First-principles data

* NiAs-type IrSn, (010) face, 10.3 Å film: DFT-HSE06 electronic DOS in a window of about ±0.2 eV centered on the Fermi energy 0.259 states/eV per atom